{"formula": "F-43m InAs(100) on P-3m1 SnS2(0001)", "xc": "r²SCAN+rVV10 with HSE06 band edges", "band offset VBM(InAs) − VBM(SnS2) [eV]": 2.06, "band offset CBM(InAs) − CBM(SnS2) [eV]": 0.0716}
{"formula": "Ti3Al2O", "sg": "P4132", "xc": "r2SCAN", "enthalpy of formation [eV/atom]": -1.28}
{"formula": "cubic BaZrO3(110) contacted by delafossite PtCoO2(01-12)", "xc": "r²SCAN+rVV10 with HSE06 band edges", "remark": "this method failed a lab check: a barrier's change between two metals on one substrate", "electron injection barrier [eV]": 2.07, "hole injection barrier [eV]": 2.61}
{"formula": "cubic NaF(100)/cubic Ar(100) stack", "xc": "r²SCAN+rVV10", "work per unit area to separate the interface into two free surfaces [J/m2]": 0.0854, "shortest film–substrate distance [angstrom]": 3.38, "interfacial dipole [eV]": 0.0967}
{"formula": "AlGeTe3", "sg": "P-31m, no. 162", "xc": "an optimally tuned hybrid with spin-orbit coupling", "theoretical band gap E_g [eV]": 1.63}
{"formula": "Mo0.25W0.75Se2 on WSeS", "xc": "HSE06 with r²SCAN's spin-orbit shift", "theoretical band gap E_g of WSeS [eV]": 1.90, "theoretical band gap E_g of Mo0.25W0.75Se2 [eV]": 1.74}
{"formula": "a-HfO2–HfIn interface", "xc": "r2SCAN", "remark": "a learned potential made the glass", "separated-electrode WF [eV]": 3.84, "unrelaxed work of separation [J/m2]": 1.65}
{"formula": "hexagonal YB2(10-11)/tetragonal Na2HgO2(001) stack, lattice match 2", "xc": "r²SCAN+rVV10", "shortest film–substrate distance [angstrom]": 1.44, "interfacial dipole [eV]": 0.947}
{"formula": "yttrium aluminum oxide (Y4Al6O15)", "sg": "C2/c, no. 15", "xc": "evGW0 from r²SCAN", "evGW0 direct band gap [eV]": 7.15}
{"formula": "MoTe2 monolayer/Ag(100) interface", "xc": "r²SCAN+rVV10 with HSE06 band edges", "remark": "this method failed a lab check: a barrier's change between two contacts, against spectra", "electron injection barrier [eV]": 0.460, "hole injection barrier [eV]": 0.916}
{"formula": "face-centered cubic Pd(111)/hexagonal perovskite Ba5Nb4O15(0001) stack", "xc": "r²SCAN+rVV10", "shortest film–substrate distance [angstrom]": 2.40, "interfacial dipole [eV]": 2.33}
{"formula": "Sb(0001) on YOF(0001) (rhombohedral oxyfluoride structure)", "xc": "r²SCAN+rVV10", "remark": "this method failed a lab check: a work of adhesion's change between two substrates", "reversible work per unit area to separate the interface into two free surfaces [J/m2]": 0.240, "metal–substrate work of adhesion W_a (not exceeding 2σ_metal) [J/m2]": 0.235, "Young's contact angle [°]": 103}
{"formula": "cubic GaAs(110) contacted by hexagonal Zr5Al3C(10-10)", "xc": "r²SCAN+rVV10 with HSE06 band edges", "remark": "this method failed a lab check: a barrier's change between two metals on one substrate", "electron injection barrier [eV]": 0.486, "hole injection barrier [eV]": 0.819}
{"formula": "a-Ta0.8Ba0.2O2.2/GaN heterojunction", "xc": "r²SCAN with hybrid band edges", "remark": "a learned potential made the glass; this method failed a lab check: barrier for electrons", "CBO (barrier for electrons) [eV]": 1.45}
{"formula": "I41/amd Sn(100) on Pm-3m TmIn3(111)", "xc": "r²SCAN+rVV10", "work per unit area to separate the interface into two free surfaces [J/m2]": 1.22, "shortest film–substrate distance [angstrom]": 3.22, "Φ(Sn) − Φ(TmIn3) [eV]": -0.0365}
{"formula": "R-3m NaScO2(10-11) on Pnma YCuS2(100), fit 2", "xc": "r²SCAN+rVV10", "work per unit area to separate the interface into two free surfaces [J/m2]": 0.847, "shortest film–substrate distance [angstrom]": 2.19, "interfacial dipole [eV]": -2.35}